r²SCAN ΔSCF on r²SCAN+rVV10 geometries predicts that a surface W atom (bonded to 10 W, and to Cl of the adsorbate; level with the adsorbate-free surface's top heavy atom) beside intact adsorbed MoO2Cl2 on clean W(110) surface (coverage 0.88 × 10¹⁴ cm⁻²) (remark: its lab check passed, but had no case like this; partly dissociated, with a bond stretched by over 18%; at best metastable, as a reacted form is lower) has a core-level W 4f7/2 binding energy (from the Fermi level, calibrated to one measured line) of 31.28 eV, a core-level W 4f7/2 binding-energy shift (relative to the substrate's own line) of -0.11 eV, an initial-state part of the W 4f7/2 shift (relative to the substrate's own line) of 0.06 eV and a final-state (screening) part of the W 4f7/2 shift (relative to the substrate's own line) of -0.17 eV.